First-principles data

Compound & Case & Method & Remark & d$_{min}$(O_ads-Ta_surf) [Å] \\
\hline
SiMe3(OMe) adsorbed on bare θ-TaN(0001), ending in Ta & coverage 1.12 per nm², intact & rev-vdW-DF2 & the surface is metastable, as it has a lower form; at best metastable, as a reacted form is lower in r2SCAN+rVV10 & 2.29 \\